An O atom (bonded to 1 In and 2 Ga at 1.92 to 2.12 Å) in low-density a-InGaZnO4 (ρ = 5.53 g/cm³) (defect-free, quenched sample 6) was studied in LAK on r2SCAN geometries (remark: such values missed their lab check; a learned potential made the glass), where its quadrupole coupling C_Q of ¹⁷O equals 6.15 MHz.